Calculated properties

When Bi2RuTiO6 [R-3m] is calculated with MACE-MPA-0 (machine-learned potential), the volume is 13.1 Å^3/atom. We ran SG4 on Sc4PdPt3 [R-3m] and found that its density of electronic states g(E) within roughly 0.2 eV on either side of the Fermi level is 0.625 states/eV per atom. When C₈H₁₉AlCl₂N₂ [P2₁] is calculated with r2SCAN+D3(BJ) (remark: doubtful: the cell isn't fully relaxed), the heat of formation is -0.36 eV/atom. We ran PBEsol on Pb<sub>4</sub>Sc<sub>5</sub> [C2/m] and found that its volume is 23.5 Å^3/atom. When Al<sub>2</sub>Au<sub>2</sub>SeTe<sub>3</sub> [C2] is calculated with HSE06 (remark: doubtful: it includes the strain energy of another functional's geometry), the heat of formation is -0.45 eV/atom. We ran PBEsol on NiPd2CuSn4 [C2/m] (+1.2% uniaxial strain along [001]) and found that its volume is 18.6 Å^3/atom. When Ga<sub>3</sub>Se<sub>2</sub>S [P3m1] is calculated with PET-OMat-S+D3(BJ) (machine-learned potential), the volume is 23.5 Å^3/atom. When Cu<sub>2</sub>SrSiS<sub>4</sub> [I-42m] is calculated with PET-OMat-S (machine-learned potential), the volume is 20.1 Å^3/atom.